{"formula": "monoclinic HfO2", "sg": "P21/c", "case": "complex of a Si substitutional on Hf and a Si substitutional on Hf, charge +1, spin 1/2, about C1 symmetry, nucleus: O with 1 Si at 1.75 Å and 2 Hf at 2.27 to 2.59 Å, with the most spin", "xc": "HSE06 hybrid DFT", "net p spin on the atom (in its PAW sphere) [electrons]": 0.439}
{"formula": "monoclinic ZrO2", "case": "complex of a F substitutional on O and a Sr substitutional on Zr, charge 0, spin 1/2, on the O site with 3 Zr at a mean 2.09 Å, about C1 symmetry, nucleus: O with 1 O at 2.09 Å and 4 Zr at 2.21 to 2.44 Å, 2.09 Å from the atom with the most spin", "xc": "HSE06 hybrid DFT", "remark": "this charge is never the stable one", "net p spin on the atom (in its PAW sphere) [electrons]": 0.355}